| Crystal | Space group | Method | Result |
|---|---|---|---|
| RbNaSiO3 | Pc, monoclinic | GGA-PBEsol | maximum longitudinal piezoelectric stress coefficient 0.46 C m⁻²; highest longitudinal piezoelectric charge constant 16.7 pC/N; highest longitudinal piezoelectric g constant 214.1 mV m/N; largest shear piezoelectric strain constant 41.8 pC/N; hydrostatic charge constant (d_h) 0.3 pC/N; max. k_t² 3.2 % |
| KSbF6 | P312 | GGA-PBEsol | maximum longitudinal piezoelectric stress coefficient 0.03 C m⁻²; hydrostatic charge constant (d_h) 0.0 pC/N; max. k_t² 0.3 %; maximum e31,f 0.19 C m⁻²; maximum energy harvesting figure of merit e31,f²/ε 1.0 GPa |
| Na3AsS4 (sodium thioarsenate) | Pmn2_1, orthorhombic | GGA-PBEsol | maximum longitudinal piezoelectric stress coefficient 0.34 C m⁻²; highest longitudinal piezoelectric charge constant 25.0 pC/N; highest longitudinal piezoelectric g constant 241.1 mV m/N; largest shear piezoelectric strain constant 40.2 pC/N; hydrostatic charge constant (d_h) 1.2 pC/N; max. k_t² 3.7 % |